First-principles data

N-adsorbed Mo(110) (θ = 3.6 N/nm², initially adsorbate-free surface), reaction N(g) → N(surface), lateral cell area of 0.84 nm² | RPBE//r2SCAN+rVV10 (remark: r2SCAN+rVV10 missed its lab check) | mean reaction energy between zero coverage and this coverage: -6.54 eV
Ru in No. 194, Pt substituting for Ru at the I2 intrinsic stacking fault on (0001) | DFT (r2SCAN) | Q_Bader(Pt), site nearest the fault plane: -0.57 e | nearest-neighbour distance of Pt at the site closest to the fault plane: 2.684 angstrom | Q_Bader(Pt), far from the fault: -0.57 e | Pt nearest-neighbour distance far from the fault plane: 2.671 angstrom | relaxation volume Ω_rel in the bulk-like region distant from the fault: 1.7 Å3
Si2 Ti1 in No. 63, silicon vacancy (V_Si) | PBEsol + transition-state theory with r2SCAN vibrations (remark: the same calculation in r2SCAN missed its lab check on diffusion in compounds) | log10(D_defect,a / cm² s⁻¹) at 300 °C: -7.7
gas-phase dissociative electron attachment e⁻ + IrCp(SMe2) → Ir(SMe2) + Cp⁻ | r2SCAN-D4//ωB97X-D3(BJ) (remark: not checked against measurements; a ground state's spin is unsure) | 0 K thermochemical threshold energy: 1.79 eV
gas-phase abstraction Pt(CH3)2(cod) + CH3 → Pt(CH2)(CH3)(cod) + CH4, cod: 1,5-cyclooctadiene | r2SCAN-D4//ωB97X-D3(BJ) (remark: the same calculation in ωB97M-V missed its lab check on transition metals' reaction enthalpies) | ΔH of reaction at 298 K: -36.2 kJ/mol
Ge grain boundary diffusion along the Σ9 (221)[1-10] symmetric tilt boundary in fcc Cu | DFT (PBEsol) (remark: the same calculation in r2SCAN missed its lab check) | segregation energy from the Cu lattice interior, most stable bulk site as reference (negative = stable segregation): -0.23 eV
gas-phase ion-pair formation e⁻ + AlMe2(SH) → AlMe2⁺ + SH⁻ + e⁻ | PBE0-D3(BJ)//ωB97X-D3(BJ) (remark: not checked against measurements) | 0 K thermochemical threshold energy: 8.10 eV
CCCCC* → CCCC* + C* on Si-terminated tetragonal MoSi2(112) | optB88-vdW//rev-vdW-DF2 (remark: the same calculation in rev-vdW-DF2 missed its lab check; the surface itself rearranges) | energy barrier for the surface reaction from the adsorbed initial state: 1.85 eV
epitaxial Zn strained to the in-plane lattice of W(100) | rev-vdW-DF2 (remark: the same calculation in r2SCAN+rVV10 missed its lab check on wetting) | ΔE per atom for adding monolayer 1 from unstrained bulk metal (< 0 for wetting): -1.31 eV | layer 2 addition energy per atom, relative to the equilibrium bulk metal: 0.06 eV | layer 3 addition energy per atom, relative to the equilibrium bulk metal: 0.10 eV | change in surface energy on adding the first monolayer, relative to the bulk metal: -2.09 J m-2 | E_b per atom at 1 ML vs. free atoms (positive = bound): 2.42 eV | E_buried − E_overlayer per film atom, for the first monolayer under the top substrate layer: 2.39 eV
amorphous InGaZnO4 of low density (5.53 g/cm³), O atom (bonded to 1 In and 2 Ga; 3.58 Å from the defect) at interstitial H (charge +1; as a hydroxyl; nearest metals Zn at 2.4 Å, Ga at 2.5 Å, Ga at 2.5 Å, In at 2.6 Å and In at 3.0 Å) | HSE06 on r2SCAN geometries (remark: such values missed their lab check; a learned potential made the glass) | nuclear quadrupole coupling constant C_Q of ¹⁷O: 5.98 MHz
rearranged form of bare β-Ga2O3(010), after adsorbing 10.2 HF per nm², removal of one surface atom as H2O(g), 1.37 nm² cell | r2SCAN+rVV10 (remark: not checked against measurements; a rebuilt layer, which a real surface needn't reach; an upper bound) | energy cost of removal at the easiest site found, with any ligands abstracted from the surface: 1.58 eV
single Ga atom on freestanding pristine monolayer InSe, relaxed adsorbed position, 64 atoms per periodic cell of the sheet | HSE06+rVV10 on r2SCAN+rVV10 geometries (remark: the spin state depends on the k-mesh) | ε_HOMO relative to E_vac on the atom's side: -3.94 eV | LUMO energy referenced to vacuum at the atom-bearing face: -3.80 eV